Calculated properties

1. NaN3 (space group #12): mBJ calculated smallest direct gap 5.719 eV